DFT results

* CsNaBr2 [P4/nmm], (001) plane strained biaxially by -0.75%: HSE calculated band gap 5.05 eV
* MnIr3Al2 [P4/mmm]: MACE-MPA-0 (machine-learned potential) (remark: not the ground state) shear modulus (Hill average) 109.3 GPa, Young's modulus (Hill average) 287.1 GPa, elastic constant C11 368.7 GPa, elastic constant C12 179.5 GPa, elastic constant C13 217.9 GPa, elastic constant C33 342.9 GPa
* NaBa3Ta2O9 [P-3m1], [1-100], [11-20] shear strain component = +3.6%: CHGNet 0.3.0 (machine-learned potential) energy relative to the unstrained cell 2.450 meV/atom, shear stress 1.436 GPa
* Sr2As2O2Se3 [C2/m]: MACE-MPA-0 (machine-learned potential) (remark: without LO-TO splitting) highest zone-center phonon frequency 685 cm⁻¹
* Y4BiSb3 [Cmmm]: r²SCAN formation energy -1.34 eV per atom
* Hg2Zn2STe3 [R3m]: DFT-LDA formation energy -0.25 eV per atom
* Cd3Dy [I4/mmm], +1.2% [110] uniaxial strain: GGA-PBEsol density of states within about 0.4 eV of the Fermi level 1.404 states/eV per atom, energy relative to the unstrained cell -16.30 meV/atom, uniaxial stress, positive in tension 0.227 GPa
* AsS2 [P21]: HSE06+D3(BJ) calculated band gap 1.85 eV
* anti-Ruddlesden–Popper Ca4As2O [I4/mmm], -0.75% biaxial strain in the (100) plane: HSE calculated band gap 1.94 eV
* C4H5BrIN3 [P-1]: TASK calculated smallest direct gap 2.567 eV
* GaAlSb2 [R3m]: optB88-vdW hole mass (harmonic mean over directions) 0.071 m_e
* LuV2 [P6/mmm]: r²SCAN volume 17.7 Å³ per atom
* MgAl3 [I4/mmm], using the VAl3 cell parameters: GGA-PBEsol bulk modulus 146 GPa
* Ni2CuIn2 [P3m1]: GGA-PBEsol density of states within about 0.2 eV of the Fermi level 0.567 states/eV per atom
* K4Cd4As2BiSb [I4mm], (110) plane strained biaxially by -3.6%: PET-OMat-S (machine-learned potential) energy relative to the unstrained cell 12.76 meV/atom, mean in-plane stress, positive in tension -1.972 GPa
* K2ScInO4 [P-6m2]: HSE volume 14.1 Å³ per atom
* Ba5P2OSe [P4/mmm]: RS-DDH calculated band gap 1.27 eV
* 1T-VSe2, at 0.5 gigapascals: r2SCAN+D3(BJ) volume 20.0 Å³ per atom
* HfZr5Se6 [P-62m]: HSE formation energy -1.14 eV per atom
* spinel ZnGa2O4 [Fd-3m]: GGA-PBEsol formation energy -1.89 eV per atom
* ZnTiN2 [P3m1]: GGA-PBEsol mean electron effective mass 1.49 electron masses
* Sc2AsSe [Pmmn]: r²SCAN elastic Debye temperature 414.6 K
* Hf2ZnAl [Amm2]: DFT-LDA density of states within about 0.2 eV of the Fermi level 0.890 states/eV per atom, mean Fermi velocity 3.485 10⁵ m/s, energy relative to the Pmmm structure -12.94 meV/atom
* rutile SnO2 [P42/mnm]: rigid-ion Morse (force field) elastic Debye temperature 592.5 K [measured: Debye temperature = 563 K (rutile)]
* Ti5WCo4 [P4/mmm], at 5 gigapascals: PET-OMat-S (machine-learned potential) volume 13.4 Å³ per atom
* PbGeTeO6 [P-6c2]: GGA-PBEsol elastic Debye temperature 359.1 K
* RbCN [R3m]: DFT-LDA calculated smallest direct gap 5.443 eV
* TaMoN2 [Pmm2], ordered Pmm2 structure with 17% unlike-atom pairs: LAK (remark: doubtful: it includes the strain energy of another functional's geometry) formation energy -0.77 eV per atom
* HgCd3Se3Te [P3m1], using the HgZn3Se3Te cell parameters: HISS calculated band gap 0.95 eV
* CuMn2Se4 [C2/m]: MACE-MPA-0 (machine-learned potential) shear modulus (Hill average) 13.15 GPa, Young's modulus (Hill average) 36.18 GPa, Poisson's ratio (Hill average) 0.376, longitudinal speed of sound in a polycrystal 3.350 km/s, transverse speed of sound in a polycrystal 1.494 km/s, elastic Debye temperature 185.8 K
* TaSiP [P4/nmm]: GGA-PBEsol bulk modulus 191 GPa
* C2HgN2Se2 [C2/m]: TM hole mass (harmonic mean over directions) 1.166 m_e